1. double perovskite Ba₂CaTeO₆, pressure: 12 GPa: GGA-PBE electron effective mass 0.51 m_0
2. In2PBr [R3m]: PBEsol+D3 electron effective mass 0.22 m_0
3. MgHf₂O₅ [Cmcm], pressure: 7.5 GPa: GGA-PBEsol (remark: doubtful) electron effective mass 0.52 m_0
4. GeSi₅C₆ [P3m1]: GFN1-xTB (tight binding) electron effective mass 0.66 m_0